Simulation summary

| formula | space group | case | theory | result |
|---|---|---|---|---|
| MoNbTi | I4mm | (103) slab | r²SCAN | surface energy 2.3 J/m² |
| AuLi3O | Pm-3m | - | r²SCAN+rVV10 | magnetic moment 0.0 μB per atom |